Calculated properties

the gas-phase protolysis SiH(CH3)2(NH2) + NH3 → SiH(CH3)(NH2)2 + CH4 / transition-state theory with Eckart tunneling on ωB97M-V//ωB97X-D3(BJ) (remark: this method missed its lab check on rates) / log10(k∞/cm³ molecule⁻¹ s⁻¹) at 100 °C: -39.4 / log10(k∞/cm³ molecule⁻¹ s⁻¹) at 200 °C: -34.0 / log10(k∞/cm³ molecule⁻¹ s⁻¹) at 300 °C: -30.5 / log10(k∞/cm³ molecule⁻¹ s⁻¹) at 400 °C: -28.0